Computed values

r2SCAN+rVV10 predicts that As2Li3Mg3Sb in Imm2 has a formation energy of -0.8 eV/atom.
DFT-r2SCAN predicts that B8Ho2OsSc in Pmc21 has a formation energy of -0.7 eV/atom.
DFT-PBEsol predicts that AlCuLi2 in Pmmm has a formation energy of -0.1 eV/atom.
DFT-r2SCAN predicts that Ba3O2(O2) in I4/mmm has a formation energy of -2.4 eV/atom.
r2SCAN+U predicts that Ca2FeGaO6 in P21/c has a formation energy of -2.3 eV/atom.
DFT-r2SCAN gives Ba2O6TaTl in R-3 a formation energy of -2.7 eV/atom.
DFT-r2SCAN gives W7Ge2 in I4/mmm a formation energy of 0.1 eV/atom.
DFT-r2SCAN gives Ag2AlNiO4 in P2/m a formation energy of -1.5 eV/atom.
DFT-r2SCAN predicts that TiNiSi-type NbOsSi has a formation energy of -0.6 eV/atom.
r2SCANh predicts that IrK7O24SmTa7 in P1 has a formation energy of -2.7 eV/atom.
DFT-r2SCAN predicts that Ca11As4Se5 in P-1 has a formation energy of -1.7 eV/atom.
r2SCAN0 gives Mg3Nb6O11 in P-3m1 a formation energy of -2.8 eV/atom.
r2SCAN+rVV10 gives Ca3O13Sr2V3 in P-6 a formation energy of -3.1 eV/atom.
DFT-r2SCAN predicts that BaMo2O5 in P2/m has a formation energy of -2.4 eV/atom.
HSE06+D3 predicts that Hg2(SO4)F2 in C2/c has a formation energy of -1.2 eV/atom.
r2SCAN+rVV10 gives C4CaN4Pt in I4/m a formation energy of -0.2 eV/atom.
DFT-r2SCAN predicts that CsTb7Ni4Cu12Si14Bi2 in P4/mmm has a formation energy of -0.6 eV/atom.
DFT-r2SCAN predicts that Y2BiInO7 in P-1 has a formation energy of -2.5 eV/atom.
PBE0 predicts that O6ScY3 in R-3 has a formation energy of -3.7 eV/atom.
HSEsol predicts that Cd8Cu16Si7Te32Th in P-42m has a formation energy of -0.3 eV/atom.
DFT-r2SCAN gives Al4BaCMgSe6 in F-43m a formation energy of -1.2 eV/atom.
DFT-r2SCAN predicts that Pd2SbY in I4/mmm has a formation energy of -0.9 eV/atom.
DFT-r2SCAN predicts that Al4Fe3Mn in Im-3m (nonmagnetic calculation) has a formation energy of 0.0 eV/atom.
r2SCAN+rVV10 predicts that Cd2Al4S7 in Fmm2 has a formation energy of -1.1 eV/atom.
DFT-r2SCAN gives B2Co2ReW in Pmn21 a formation energy of -0.3 eV/atom.
DFT-r2SCAN gives Cd3NaO4 in Pm-3m a formation energy of -1.2 eV/atom.
r2SCAN+rVV10 gives Cs2Mo6Se3Te3 in P-6 a formation energy of -0.7 eV/atom.
r2SCAN+U predicts that Cr4Mo2O9 in P-3c1 has a formation energy of -2.2 eV/atom.
r2SCAN+rVV10 predicts that HMoN3Si in R3m has a formation energy of -0.9 eV/atom.
DFT-r2SCAN predicts that Al2C35OSi34 in Pmm2 has a formation energy of -0.3 eV/atom.
r2SCAN+U+rVV10 gives Cu2O in Pbcm a formation energy of -0.5 eV/atom. As measured, Cu2O (cuprite, Pn-3m) has a formation enthalpy of -168.6 kJ/mol (298 K).
DFT-r2SCAN predicts that LaLu2NO3 in Pnma has a formation energy of -3.2 eV/atom.